Computed values

AuS2Cl [C2221], +1% uniaxial strain along [100]
functional: r²SCAN+D3(BJ)
cell volume per atom: 24.3 Å³/atom

cubic trinickel silicide [Fm-3m, no. 225], constrained to the Mn3Si lattice
functional: PBEsol+DMFT
calculated bandgap: 0.00 eV
experiment: unstrained Ni3Si (Pm-3m): band gap = 0 eV (metallic, no gap)

orthorhombic LaRu2Ga intermetallic [Cmcm, no. 63]
functional: PBEsol
theoretical density: 8.788 g cm⁻³
mean nearest-neighbor separation: 2.591 Å
length of lattice vector a: 4.327 Å
lattice parameter b: 16.65 Å
unit-cell edge length c: 4.309 Å
average distance from the Ga site to its 5 nearest neighbors: 2.488 Å

Cr7Sn [Pm-3]
functional: TM
ΔH_f: 0.22 eV/atom

1T-platinum disulphide
functional: rVV10
remark: doubtful: the gap is so narrow that the bands may be inverted
hole effective mass (harmonic mean over directions): 0.659 m₀

TiTa3Co8 [P3m1]
functional: PET-OMat-S (machine-learned potential)
incompressibility: 203 GPa

tetragonal Br2HIn [I4/mcm, no. 140]
functional: r²SCAN
cell volume per atom: 27.4 Å³/atom

AgH4WNO4 [I-4]
functional: r²SCAN+D3(BJ)
median energy of optical excitations: 8.864 eV